{"compound": "V6ZnAl5", "space_group": "Immm", "method": "r2SCAN", "ΔE_f [eV/atom]": -0.3}
{"compound": "CaZrSi6O15·2H2O", "space_group": "C2/m", "method": "r2SCAN", "ΔE_f [eV/atom]": -2.7}